Simulation summary

Q: What does HSE06 hybrid DFT give for Hf_{Mg} in MgO (#225) (charge 0, spin 1, about C2h symmetry, nucleus: O with 6 Mg at 2.10 to 2.11 Å, 3.64 Å from the atom with the most spin, mean of 4 alike)?
A: The net p spin on the atom (in its PAW sphere) is 0.002 electrons.